Computed values

At the DD-r²SCAN level, a complex of an O-site vacancy and N replacing O in monoclinic Ga2O3 (3-fold Ga-coordinated O site (mean distance 1.91 Å) and 4-fold Ga-coordinated O site (mean distance 2.01 Å), total magnetic moment 1 μB for q = 0 and 0 μB for q = -1, metastable configuration for q = -1) (remark: one charge is never the lowest (negative U)) shows a ΔQ (0/-1) of 3.57 amu^½ Å and a maximum ionic displacement between the 0 and -1 charge states of 0.33 Å.
At the DD-r²SCAN level, Si replacing Al in sapphire (Al2O3) (net magnetization 1 μB (q = 0), 0 μB (q = -1), metastable geometry for q = 0) (remark: it has rearranged away from the named sites; one charge is never the lowest (negative U)) shows a ΔQ (0/-1) of 1.91 amu^½ Å and a maximum ionic displacement between the 0 and -1 charge states of 0.18 Å.
At the DD-r²SCAN level, a complex of a C-site vacancy and P replacing C in 4H-SiC (C_k–C_k site pair, M(q = +3) = 0 μ_B, M(q = +2) = 1 μ_B) (remark: the pair isn't bound at some charges) shows a ΔQ (+3/+2) of 1.66 amu^½ Å and a maximum ionic displacement between the +3 and +2 charge states of 0.20 Å.
According to HISS, a complex of a H interstitial defect and an As substitutional in C (#227) (N↑ − N↓ equivalent to 0 μB at q = +2 and 1 μB at q = +1) (remark: the pair isn't bound at some charges) has a ΔQ (+2/+1) of 1.50 amu^½ Å and a maximum ionic displacement between the +2 and +1 charge states of 0.60 Å.